Simulation summary

With MACE-MPA-0 (machine-learned potential), we obtain for tetragonal Cs2Rb2OIBr (space group #107) a ΔEf of -1.51 eV per atom.
With r2SCAN-L, we obtain for Cd6Si2N (space group Fm-3m) a volume per atom of 19.6 Å3/atom.